1. LaF2Cl (space group R-3m): rVV10 V/N 19.0 Å³ per atom